DFT results

- Fe4NiP (Cmcm): DFT (r2SCAN) magnetic moment 1.78 μ_B/atom